DFT results

Calculations on NaFeNb2O6 [P4/mmm] with r2SCAN yield a density of states within about 0.2 eV of the Fermi level of 0.361 states/eV per atom, a spin polarisation near the Fermi level of -58.67 % and a largest spin moment on one atom of 3.302 μB.
Calculations on Ni3Fe5 [Cmm2] (at 12 GPa) with LDA (VWN) yield a density of states within about 0.2 eV of the Fermi level of 1.126 states/eV per atom, a spin polarisation near the Fermi level of 4.29 % and a largest spin moment on one atom of 2.254 μB.
With PW91, we obtain for NiTe [P63/mmc] (on the lattice of CrTe) a density of states within about 0.2 eV of the Fermi level of 0.713 states/eV per atom and a largest spin moment on one atom of 0.000 μB.
With RPBE, we obtain for PtNi3Ge2Si2 [Pm] (+4.5% biaxial strain in the (001) plane, other dimensions held) a density of states within about 0.2 eV of the Fermi level of 0.320 states/eV per atom.
With r2SCAN, we obtain for hexagonal TiCrP [P-62m, hexagonal] a density of states within about 0.2 eV of the Fermi level of 0.489 states/eV per atom.
Calculations on cubic In2O (indium suboxide) [Pn-3m, cubic] with PBE yield a density of states within about 0.2 eV of the Fermi level of 0.544 states/eV per atom.
With LDA, we obtain for TiCu [R-3m] (on the lattice of TiAl) a density of states within about 0.2 eV of the Fermi level of 1.497 states/eV per atom.
Calculations on MnFeNi2 [C2/m] with AM05 (remark: not the ground state) yield a density of states within about 0.2 eV of the Fermi level of 1.565 states/eV per atom, a mean Fermi velocity of 2.132 10⁵ m/s, a spin polarisation near the Fermi level of 7.24 % and a largest spin moment on one atom of 2.152 μB.
Calculations on Ru3Ir2Co [P-3m1] (+1.5% uniaxial strain along [0001], other dimensions held) with PBEsol yield a density of states within about 0.2 eV of the Fermi level of 1.069 states/eV per atom, a spin polarisation near the Fermi level of -8.81 %, a largest spin moment on one atom of 1.370 μB, an energy relative to the unstrained cell of 5.571 meV/atom and a uniaxial stress, positive in tension of 9.176 GPa.
With BLYP, we obtain for PtPd2NiSi4 [Pm] (+2% biaxial strain in the (010) plane) a density of states within about 0.2 eV of the Fermi level of 0.290 states/eV per atom.
With RPBE, we obtain for trigonal SrSi2 (strontium disilicide) [P-3m1, trigonal] (on the lattice of CaSi2) a density of states within about 0.2 eV of the Fermi level of 0.212 states/eV per atom and a mean Fermi velocity of 6.215 10⁵ m/s.
With LDA+U, we obtain for tetragonal La2TiFeO6 [P4/mmm, tetragonal] a density of states within about 0.2 eV of the Fermi level of 0.204 states/eV per atom, a spin polarisation near the Fermi level of -75.06 % and a largest spin moment on one atom of 3.978 μB.
With SCAN, we obtain for orthorhombic Ti3MoN4 [Cmmm, orthorhombic] a density of states within about 0.2 eV of the Fermi level of 0.394 states/eV per atom.
Calculations on NbNiSi [F-43m] with PBEsol yield a density of states within about 0.2 eV of the Fermi level of 0.919 states/eV per atom, a mean Fermi velocity of 3.162 10⁵ m/s, a shear modulus (Hill average) of 77.48 GPa, a Young's modulus (Hill average) of 204.9 GPa, an elastic constant C11 of 289.7 GPa and an elastic constant C12 of 143.3 GPa.
Calculations on orthorhombic MoPtNi [Imm2, orthorhombic] with LDA yield a density of states within about 0.2 eV of the Fermi level of 0.650 states/eV per atom, a mean Fermi velocity of 4.342 10⁵ m/s, a shear modulus (Hill average) of 131.9 GPa, a Young's modulus (Hill average) of 346.2 GPa, a Poisson's ratio (Hill average) of 0.312 and a longitudinal speed of sound in a polycrystal of 5.744 km/s.
Calculations on tetragonal PtZn [P4/mmm, tetragonal] (on the lattice of NiZn) with rSCAN yield a density of states within about 0.2 eV of the Fermi level of 0.173 states/eV per atom and a mean Fermi velocity of 13.65 10⁵ m/s.
Calculations on ReSSe [P-3m1] with PBE+D3(BJ) yield a density of states within about 0.2 eV of the Fermi level of 0.640 states/eV per atom, a shear modulus (Hill average) of 30.51 GPa, a Young's modulus (Hill average) of 77.24 GPa, an elastic constant C11 of 125.5 GPa, an elastic constant C12 of 4.44 GPa and an elastic constant C13 of 40.87 GPa.
Calculations on Ta2VC3 [Immm] (+2.4% biaxial strain in the (100) plane) with rVV10 yield a density of states within about 0.2 eV of the Fermi level of 0.456 states/eV per atom.
With PBEsol, we obtain for orthorhombic HfNiGe2Si2 [F222, orthorhombic] (at 4.5 GPa) a density of states within about 0.2 eV of the Fermi level of 0.553 states/eV per atom.
Calculations on tetragonal Nb2Cr2CN [P4mm, tetragonal] with SCAN yield a density of states within about 0.2 eV of the Fermi level of 0.400 states/eV per atom.
With r2SCAN, we obtain for trigonal NbMoCN [P3m1, trigonal] (+1.5% uniaxial strain along [0001]) a density of states within about 0.2 eV of the Fermi level of 0.301 states/eV per atom and a mean Fermi velocity of 3.512 10⁵ m/s.
With r2SCAN+rVV10, we obtain for trigonal ordered VS0.5Se1.5 [P3m1, trigonal] (-2% biaxial strain in the (0001) plane) a density of states within about 0.2 eV of the Fermi level of 0.138 states/eV per atom, a spin polarisation near the Fermi level of -26.61 % and a largest spin moment on one atom of 1.027 μB.
Calculations on rhombohedral Pt3IrAl4 [R3, rhombohedral] (+2% uniaxial strain along [0001]) with PBEsol yield a density of states within about 0.2 eV of the Fermi level of 0.469 states/eV per atom, an energy relative to the unstrained cell of 3.439 meV/atom and a uniaxial stress, positive in tension of 3.740 GPa.
With revPBE, we obtain for cubic CuHf [Pm-3m, cubic] (remark: doubtful) a density of states within about 0.2 eV of the Fermi level of 1.032 states/eV per atom.